Simulation summary

[PBEsol] bare molybdenum (110) substrate, band of the bend of NH bonded to C and two Mo (mixed with the bend of CH bonded to two C and two Mo; the highest in wavenumber of 3 such; one mode per cell) at the reacting site after the step aniline → NHPh* + H* (aniline dissociates at a bond to H), 1.1 nm² per periodic cell (remark: such values missed their lab check in r2SCAN+rVV10; the product may have lower forms): band position (harmonic approximation) = 1112 cm⁻¹
[r2SCAN+rVV10] Ru(0001), with a quarter layer of O in hcp hollows (2×2), band of the bend of CH bonded to two C and Pt (mixed with the C-C stretch of CH bonded to two C and Pt; the 3rd highest in wavenumber of 5 such; 3 modes per cell) at the reacting site after the step Pt(MeCp)Me3 → C9H15Pt* + H* (Pt(MeCp)Me3 dissociates at a C-H bond of the ring's methyl), 1.0 nm² per periodic cell (remark: such values missed their lab check in r2SCAN+rVV10; the product may have lower forms): intensity-weighted mean harmonic frequency = 1062 cm⁻¹, harmonic frequency of the deuterated isotopologue (D replacing H) = 781 cm⁻¹
[r2SCAN+rVV10] dried non-crystalline SiO2 with strained, surface-exposed Si and an areal density of 1.4 free OH per nm², band of the bend of OH bonded to Si (one mode per cell) at the reacting site before the step O-H* + HfCl4 → O-HfCl3* + HCl, 1.5 nm² per periodic cell (remark: such values missed their lab check in r2SCAN+rVV10; one small patch, and a learned potential made the glass): band position (harmonic approximation) = 854 cm⁻¹
[r2SCAN+rVV10] bare copper (111) substrate, band of the antisymmetric Cu-O stretch of O bonded to three Cu (2 modes per cell) at the reacting site after the step RuO4 → RuO3* + O*, 0.9 nm² per periodic cell (remark: such values missed their lab check in r2SCAN+rVV10; the product may have lower forms): intensity-weighted mean harmonic frequency = 434 cm⁻¹
[RPBE at r2SCAN's lattice] 4H-SiC, complex of a magnesium atom occupying a silicon lattice site and a carbon monovacancy (Mg_Si–V_C), 4H polytype, charge 0, Cs symmetry, local vibrational mode: the highest of 3, mostly of atoms other than the defect's Mg, in a phonon gap (remark: its lab check passed, but had no case like this): harmonic wavenumber ν̃ = 688 cm⁻¹
[r²SCAN] hexagonal La2O3 (No. 164), complex of an aluminum atom occupying a lanthanum lattice site and a nitrogen atom occupying an oxygen lattice site (Al_La–N_O), charge +4, at a 4-fold site of O, C1 symmetry, local vibrational mode: the 6th highest of 6 (remark: its lab check passed, but had no case like this): harmonic wavenumber ν̃ = 655 cm⁻¹, harmonic frequency ω with nitrogen-15 substituted for the defect's nitrogen-14 atom = 652 cm⁻¹
[r²SCAN] h-BN, complex of a carbon atom occupying a boron lattice site and a magnesium atom occupying a boron lattice site (C_B–Mg_B), at the measured lattice, charge 0, C1 symmetry, local vibrational mode: the only one, mainly a stretch of N-C (remark: may lie within the host's longitudinal optical band): harmonic wavenumber ν̃ = 1595 cm⁻¹, harmonic LVM frequency (defect carbon as ¹³C instead of ¹²C) = 1571 cm⁻¹, harmonic wavenumber after ¹⁴N → ¹⁵N isotope substitution at an N site 1.30 Å from the defect C atom = 1581 cm⁻¹
[PBEsol at r2SCAN's lattice] zinc blende GaAs (No. 216), lithium interstitial (Li_i), charge +1, Td symmetry, local vibrational mode: the only one, 3-fold degenerate: vibrational wavenumber in the harmonic approximation using a cell with 64 sites and a single k point = 381 cm⁻¹
[r2SCAN+rVV10] bare iridium (111) substrate, gain peak (mostly the C-O stretch of CO bonded to Co and Ir) in the infrared difference spectrum (after less before, reacting groups only, field normal to the surface, 20 cm-1 line width) of the step CoCp(CO)2 → Co(C5H5)(CO)* + CO*, 1.0 nm² per periodic cell (remark: such values missed their lab check in r2SCAN+rVV10; the product may have lower forms): band position (harmonic approximation) = 1837 cm⁻¹
[rev-vdW-DF2] OH-terminated amorphous InGaZnO4 (6.9 OH nm⁻²), band of the symmetric W-F stretch of F bonded to W (one mode per cell) at the reacting site after the step O-WF5* + H2O → O-WF4(OH)* + HF (earlier: WF6 binds at O-H and loses F as HF), 1.2 nm² per periodic cell (remark: such values missed their lab check in r2SCAN+rVV10; one small patch, and a learned potential made the glass; the product may have lower forms): band position (harmonic approximation) = 626 cm⁻¹
[PBEsol at r2SCAN's lattice] zincite (ZnO), complex of an aluminum atom occupying a zinc lattice site and a tin atom occupying a zinc lattice site (Al_Zn–Sn_Zn), charge +1, Cs symmetry, local vibrational mode: the 2nd highest of 7 (remark: its lab check passed, but had no case like this; the structure may be metastable in r2SCAN): harmonic wavenumber ν̃ = 694 cm⁻¹
[PBEsol] Si0.5Ge0.5(100)-(2×1), with one H on each dimer atom, band of the antisymmetric C-H stretch of CH2 bonded to C and N (one mode per cell) at the reacting site after the step Si-H* + Hf(NEtMe)4 → Si-Hf(NEtMe)3* + HNEtMe, 1.2 nm² cell (remark: one random arrangement of the alloy; the product may have lower forms): band position (harmonic approximation) = 2867 cm⁻¹
[r²SCAN] o-HfO2 (No. 29), complex of a nitrogen atom occupying an oxygen lattice site and a hydrogen interstitial (N_O–H_i), charge +2, at a 3-fold site of O, C1 symmetry, local vibrational mode: the 3rd highest of 4, a bend or wag of H across its bond to N: harmonic wavenumber ν̃ = 900 cm⁻¹, harmonic frequency ω with nitrogen-15 substituted for the defect's nitrogen-14 atom = 894 cm⁻¹, harmonic LVM frequency with one ¹⁶O located 1.50 Å from the defect N replaced by ¹⁸O = 898 cm⁻¹
[rev-vdW-DF2] hydrogen-terminated germanium (100)-(2×1) with one hydrogen atom at each end of every dimer, band of the wag of CH2 bonded to C and N (mixed with the umbrella of CH3 bonded to C; one mode per cell) at the reacting site after the step Ge-H* + Hf(NEtMe)4 → Ge-NEtMe* + HfH(NEtMe)3, 1.3 nm² per periodic cell (remark: the product may have lower forms): band position (harmonic approximation) = 1333 cm⁻¹
[HSE06 at r2SCAN's lattice] α-Al2O3 (No. 167), complex of an yttrium atom occupying an aluminum lattice site and a native oxygen interstitial (Y_Al–O_i), charge 0, C1 symmetry, local vibrational mode: the highest of 2, mainly a stretch of O-O (remark: its lab check passed, but had no case like this): harmonic wavenumber ν̃ = 1193 cm⁻¹
[r2SCAN+rVV10] bare W(110), band of the C-C stretch of CH bonded to two C and W (mixed with the bend of CH bonded to two C and W; bend of CH bonded to two C and two W; the 3rd highest in wavenumber of 3 such; one mode per cell) at the reacting site after the step aniline → NHPh* + H* (aniline dissociates at a bond to H), 1.1 nm² cell (remark: such values missed their lab check in r2SCAN+rVV10; the product may have lower forms): band position (harmonic approximation) = 901 cm⁻¹
[r2SCAN+rVV10] GaN(10-10), with one NH2 on each top Ga and one H on each top N, gain peak (mostly the N-H stretch of hydrogen-bonded NH bonded to Ga and Hf) in the infrared difference spectrum (after less before, reacting groups only, field normal to the surface, 20 cm-1 line width) of the step N-H* + HfCl4 → N-HfCl3* + HCl, 1.0 nm² cell (remark: the product may have lower forms): band position (harmonic approximation) = 3248 cm⁻¹
[r2SCAN+rVV10] H/Si(110) (H-capped everywhere but the reacting site), band of the Si-H stretch of SiH bonded to three Si (2 modes per cell) beside the reacting site before the step Ga(CH3)3(g) → Ga(CH3)2* + CH3* (at two bonded surface atoms (bare Si and bare Si)), 1.3 nm² per periodic cell: intensity-weighted mean harmonic frequency = 2156 cm⁻¹, anharmonic vibrational frequency in the Morse approximation = 2077 cm⁻¹, harmonic frequency of the deuterated isotopologue (D replacing H) = 1551 cm⁻¹
[PBEsol] bare (110) surface of InP, band of the antisymmetric N-C stretch of CH3 bonded to N (one mode per cell) at the reacting site after the step SiMe3(NMe2) → SiMe3* + NMe2*, 1.5 nm² per periodic cell (remark: the product may have lower forms): band position (harmonic approximation) = 1194 cm⁻¹
[HSE06 at r2SCAN's lattice] HfZrO4 (No. 7), complex of a tungsten atom occupying a hafnium lattice site and a hydrogen interstitial (W_Hf–H_i), polar orthorhombic phase, Hf and Zr in alternate (001) planes, charge -2, C1 symmetry, local vibrational mode: the 3rd highest of 3 (remark: may lie within the host's longitudinal optical band): harmonic wavenumber ν̃ = 811 cm⁻¹
[RPBE at r2SCAN's lattice] cuprite Cu2O, complex of an oxygen monovacancy and a hydrogen interstitial (V_O–H_i), charge -1, C2v symmetry, local vibrational mode: the highest of 2: vibrational wavenumber in the harmonic approximation using a cell with 72 sites and a single k point = 1240 cm⁻¹
[PBEsol at r2SCAN's lattice] c-In2O3, complex of a gallium atom occupying an indium lattice site and a silicon atom occupying an indium lattice site (Ga_In–Si_In), charge +1, C1 symmetry, local vibrational mode: the 2nd highest of 4 found about its light atoms, mainly a stretch of O-Si (remark: its lab check passed, but had no case like this): harmonic wavenumber ν̃ = 718 cm⁻¹
[r2SCAN+rVV10] bare rhodium (111) substrate, band of the rock of CH3 bonded to N (the highest in wavenumber of 3 such; one mode per cell) at the reacting site after the step SiMe3(NMe2) → SiMe3* + NMe2*, 1.0 nm² per periodic cell (remark: such values missed their lab check in r2SCAN+rVV10; the product may have lower forms): band position (harmonic approximation) = 1201 cm⁻¹, harmonic frequency of the deuterated isotopologue (D replacing H) = 1051 cm⁻¹
[HSE06 at r2SCAN's lattice] rutile SnO2 (No. 136), complex of an aluminum atom occupying a tin lattice site and a nitrogen atom occupying an oxygen lattice site (Al_Sn–N_O), charge +4, C1 symmetry, local vibrational mode: the 3rd highest of 6 found about its light atoms, mainly a stretch of O-Al (remark: its lab check passed, but had no case like this; the defect has a further local mode, which wasn't calculated): harmonic wavenumber ν̃ = 859 cm⁻¹
[HSE06 at r2SCAN's lattice] β-Ga2O3 (C2/m), Ca on Ga's site next to Si on Ga's site, charge 0, at a 6-fold site of Ga and a 4-fold site of Ga, C1 symmetry, local vibrational mode: the highest of 4, mainly a stretch of O-Si (remark: its lab check passed, but had no case like this): harmonic wavenumber ν̃ = 989 cm⁻¹
[rev-vdW-DF2] β-Si3N4(0001) with 6.0 NH2 and 6.0 NH per nm², band of the bend of NH bonded to two Si (2 modes per cell) at the reacting site before the step N-H* + SiCl4 → N-SiCl3* + HCl, 1.5 nm² cell (remark: such values missed their lab check in r2SCAN+rVV10): intensity-weighted mean harmonic frequency = 1185 cm⁻¹
[r²SCAN] 2H-WSe2 (P63/mmc), Cl on Se's site next to P on Se's site, 2H polytype, at the measured lattice, charge 0, C3v symmetry, local vibrational mode: the 2nd highest of 2, 2-fold degenerate: harmonic wavenumber ν̃ = 346 cm⁻¹, harmonic vibrational frequency ω calculated with the smaller number of displacements used for comparing DFT functionals = 348 cm⁻¹